Ba2GeTe2Se2 [P21/m] by r2SCAN+rVV10 -> net magnetization 0.00 μ_B/atom
Ni2In-type Zr2Al by r2SCAN+rVV10 -> shear modulus of elasticity 60 GPa, modulus of elasticity 153 GPa
Ca3Pd2Ga9 [Immm], (010) surface by DFT (r2SCAN) -> specific surface energy 0.99 J/m2
Hf2PSe2 [R-3m] by DFT (r2SCAN) -> net magnetization 0.00 μ_B/atom
La4Pb2Bi [I-42d] by r2SCAN+rVV10 -> heat of formation -0.94 eV atom⁻¹
SrGe2 [P-3m1], (02-21) surface by r2SCAN+rVV10 -> specific surface energy 0.84 J/m2
Y2Mo3O12 [C2/c] by r2SCAN+U -> shear modulus of elasticity 36 GPa, modulus of elasticity 94 GPa
LaNiO3 [Pnma], neutral oxygen monovacancy (VO) by DFT (r2SCAN) -> net moment change per monovacancy (ΔM_vac) 1.99 Bohr magnetons
Eu7Er8VTe16 [R-3m] by r2SCAN+rVV10 -> heat of formation -1.62 eV atom⁻¹
Ta5Ga2C3 [R-3m] by DFT (r2SCAN) -> density 13.26 g/cc, E_compound − E_competing phases 0 meV atom⁻¹, cohesive energy per atom 7.41 eV atom⁻¹, Fermi-level density of states 0.20 per eV per atom
VP2O7 [Fdd2], neutral V vacancy by r2SCAN+U -> net moment change per monovacancy (ΔM_vac) 1 Bohr magnetons
Sc6Au5Zn [Cmmm] by DFT (r2SCAN) -> net magnetization 0.00 μ_B/atom
PtSi64 [R-3m] by r2SCANh -> heat of formation 0.02 eV atom⁻¹
MgPt5Sb [P4/mmm] by DFT (r2SCAN) -> K_0 189 GPa
NaZn2F5 [Cmcm], (021) surface by r2SCAN+rVV10 -> specific surface energy 0.57 J/m2
TiTeSe [P21/m] by r2SCAN+rVV10 -> K_0 29 GPa
FeIr4 [I4/m], dilute As solute by DFT (r2SCAN) -> solution energy of As 1.14 eV, As solution enthalpy at saturation 1.96 eV, ΔV per As atom 1.4 Å³
LiMg3Rh2 [P-3m1] by DFT (r2SCAN) -> atomic volume 15.5 Å^3/atom
LaB2C [R-3m], (0001) surface by the study of adsorption in HSE06 (starting from r2SCAN's structures) -> energy of oxygen adsorption with the Heyd–Scuseria–Ernzerhof (HSE06) functional -1.753 eV
Sc3B4 [R-3m] by r2SCAN+rVV10 -> atomic volume 12.1 Å^3/atom
Hf3BN2 [Immm], dilute limit of Nb doping by DFT (r2SCAN) -> solution energy of Nb 0.73 eV, Nb solution enthalpy at saturation 1.00 eV, ΔV per Nb atom -2.2 Å³
Cd2Ge2As3P [C2] by r2SCAN+rVV10 -> K_0 67 GPa
ZnInON [Pca2_1], (010) surface by r2SCAN+rVV10 -> ionization potential 5.76 eV
Ba5Ga4Se10 [Fmm2] by the study of doping limits (r2SCAN+rVV10, against HSE06's band edges) -> n-type pinning energy below the CBM 0.91 eV, VBM-referenced Fermi energy at the hole-doping limit 0.75 eV